First-principles data

[DFT (r2SCAN)] GaIn4As5 (No. 82) (remark: doubtful: the gap is so narrow that the bands may be inverted): effective mass of electrons = 0.01 m_e
[DFT (LDA)] LiRhS2 (P-3m1): effective mass of electrons = 0.59 m_e